Simulation summary

Ni₃Pt₂ (space group I4/mmm, tetragonal) was studied in DFT (r2SCAN), where its mean atoms-in-molecules (AIM) charge on Ni equals 0.15 e and its mean atoms-in-molecules (AIM) charge on Pt equals -0.23 e.

Within r2SCAN+rVV10, Mg₄MnSe₅ (space group I4̄, tetragonal) is found to have a mean atoms-in-molecules (AIM) charge on Mg of 1.65 e, a mean atoms-in-molecules (AIM) charge on Mn of 1.14 e and a mean atoms-in-molecules (AIM) charge on Se of -1.55 e.

Ti₄Mo (space group I4/m, tetragonal) was studied in DFT (r2SCAN), where its mean atoms-in-molecules (AIM) charge on Ti equals 0.51 e and its mean atoms-in-molecules (AIM) charge on Mo equals -2.03 e.

Within r2SCAN+rVV10, AuSb₃S (space group P2₁/m, monoclinic) is found to have a mean atoms-in-molecules (AIM) charge on Au of -0.79 e, a mean atoms-in-molecules (AIM) charge on Sb of 0.53 e and a mean atoms-in-molecules (AIM) charge on S of -0.81 e.

Ce₄Pa₃UN₈ (space group R3̄m, rhombohedral) was studied in DFT (r2SCAN), where its mean atoms-in-molecules (AIM) charge on Ce equals 1.43 e, its mean atoms-in-molecules (AIM) charge on Pa equals 2.11 e, its mean atoms-in-molecules (AIM) charge on U equals 2.03 e and its mean atoms-in-molecules (AIM) charge on N equals -1.76 e.

AgTaP₂O₆(P₂O₇) (space group P2₁2₁2₁, orthorhombic) was studied in DFT (r2SCAN), where its mean atoms-in-molecules (AIM) charge on Ag equals 0.81 e, its mean atoms-in-molecules (AIM) charge on Ta equals 3.18 e, its mean atoms-in-molecules (AIM) charge on P equals 3.88 e and its mean atoms-in-molecules (AIM) charge on O equals -1.50 e.

Within DFT (r2SCAN), LiSc₂SnO (space group P4/mmm, tetragonal) is found to have a mean atoms-in-molecules (AIM) charge on Li of 0.87 e, a mean atoms-in-molecules (AIM) charge on Sc of 1.49 e, a mean atoms-in-molecules (AIM) charge on Sn of -2.27 e and a mean atoms-in-molecules (AIM) charge on O of -1.58 e.

Within DFT (r2SCAN), IrZn2Al (space group I4/mmm) is found to have a mean atoms-in-molecules (AIM) charge on Ir of -2.18 e, a mean atoms-in-molecules (AIM) charge on Zn of 0.13 e and a mean atoms-in-molecules (AIM) charge on Al of 1.92 e.